amorphous Zr15.4Nb11.6Ti4.4O68.6 by DFT-r2SCAN (remark: a learned potential made the glass) -> static dielectric constant 24.3
amorphous Si–Al–O–N (37.7 at.% Si, 3.7 at.% Al, 13.5 at.% O and 45.1 at.% N) by r2SCAN with HSE06's shift (remark: a learned potential made the glass) -> computed optical band gap (Tauc) 4.62 eV, n at 633 nm 1.948
amorphous La14.7Hf12Al10.9O62.4 by DFT-r2SCAN (remark: a learned potential made the glass) -> static dielectric constant 17.8
amorphous SiSe (atomic ratio Si:Se = 12:88) by DFT-r2SCAN (remark: a learned potential made the glass) -> static dielectric constant 6.95
amorphous GeTeSe (atomic ratio Ge:Te:Se = 25:41.2:33.8) by r2SCAN+D3 (remark: a learned potential made the glass) -> ΔE_form -0.0468 eV/atom
amorphous GeSbS (atomic ratio Ge:Sb:S = 32:30:38) by r2SCAN with HSE06's shift (remark: a learned potential made the glass) -> n at 1550 nm 4.006
amorphous Sn33In26Al24Ga17 oxide by r2SCAN with HSE06's shift (remark: a learned potential made the glass) -> n at 633 nm 1.971
amorphous GeTeSe (atomic ratio Ge:Te:Se = 31:36:33) by r2SCAN with HSE06's shift (remark: a learned potential made the glass; this method failed a lab check: Tauc gap, between like materials) -> computed optical band gap (Tauc) 0.818 eV